TiSn$_2$Pt$_2$Se$_{10}$ in C2/m, #12 by r²SCAN+D3(BJ) → formation energy per atom -0.60 eV atom⁻¹
LaCuCdAs$_2$ in P3m1, #156 by RPA@r²SCAN → formation energy per atom -0.74 eV atom⁻¹
K$_2$TaSBr$_5$ in I4mm, #107 by r2SCAN meta-GGA → formation energy per atom -1.59 eV atom⁻¹
Co$_3$CuAl$_4$ in P2/m, #10 by DFT-LDA (remark: doubtful: it includes the strain energy of another functional's geometry) → formation energy per atom -0.46 eV atom⁻¹
W$_3$Se$_4$ in R$\bar{3}$, #148 by r2SCAN meta-GGA → formation energy per atom -0.38 eV atom⁻¹
SrLa$_2$Te$_2$F$_4$ in I4/mmm, #139 by AM05 (remark: doubtful: it includes the strain energy of another functional's geometry) → formation energy per atom -3.06 eV atom⁻¹
Ta3Ir2 in P4/mmm by DFT-LDA (remark: doubtful: it includes the strain energy of another functional's geometry) → formation energy per atom -0.44 eV atom⁻¹
HfPo in F$\bar{4}$3m, #216 by OFR2 → formation energy per atom 0.65 eV atom⁻¹
PtSnMoS6 in P3m1 by RPA@r²SCAN → formation energy per atom -0.55 eV atom⁻¹
Li$_2$YScSe$_4$ in P2/m, #10 by DFT-LDA → formation energy per atom -1.69 eV atom⁻¹
K$_2$NiPbO$_4$ in P2/m, #10, ferromagnetic by HSE06 hybrid DFT (remark: doubtful: it includes the strain energy of another functional's geometry) → formation energy per atom -1.23 eV atom⁻¹
Pt$_5$Ni in Cmmm, #65 by LAK (remark: doubtful: it includes the strain energy of another functional's geometry) → formation energy per atom -0.08 eV atom⁻¹